Calculated properties

Q: What does r2SCAN give for GaMn3V2 [Cmmm]?
A: The volume is 14 Å^3/atom.

Q: What does r2SCAN give for GaIn3Mg [P-1]?
A: The main component Vzz of the EFG tensor at Mg is 0.49 ×10²¹ V/m², the asymmetry parameter of the electric field gradient at Mg is 0.87, the magnitude of the Mg quadrupole coupling constant is 2.36 MHz, the maximum magnesium nuclear quadrupole resonance (NQR) frequency is 0.638 MHz, the main component Vzz of the EFG tensor at Ga is -2.42 ×10²¹ V/m² and the asymmetry parameter of the electric field gradient at Ga is 0.44.